First-principles data

formula, space group, system, functional, remark, formation energy [eV]
ordered GaTe0.5Se0.5, "P-6m2, No. 187", "neutral Te_Se, relative to the pure elements, supercell of 32 atoms", SevenNet-0+D3(BJ) (machine-learned potential), -, 0.41
Li3SbTe4, "P-43m, No. 215", "neutral Vac_Sb, relative to the pure elements, supercell of 32 atoms", PBE+D3(BJ), doubtful: it includes the strain energy of another functional's geometry, 0.89